DFT results

Q: What does r2SCAN give for a Ga atom (neighbours O at 1.87, 1.91, 1.91 and 2.00 Å; H at 1.74 Å; nearest metal Ga at 2.86 Å; 1.74 Å from the defect) at an O vacancy holding one H (charge +1; as H on metal; the missing O was bonded to 3 Ga; nearest metals Ga at 1.8 Å, Ga at 1.9 Å, Ga at 2.4 Å, Ga at 3.3 Å and Ga at 3.6 Å) in amorphous Ga2O3 (remark: such values missed their lab check; a learned potential made the glass; the sign means little, as η is near 1)?
A: The gallium-71 quadrupolar coupling C_Q is 16.6 MHz and the electric-field-gradient (EFG) asymmetry η is 0.92.